PBEsol predicts that Pt₃Ga₇ (space group Im3̄m) (r2SCAN structure) has a ballistic conductance per unit area across the (001) plane of 0.456 ×10¹⁵ S/m², a ballistic conductance per unit area across the (110) plane of 0.427 ×10¹⁵ S/m² and a ballistic conductance per unit area across the (111) plane of 0.431 ×10¹⁵ S/m².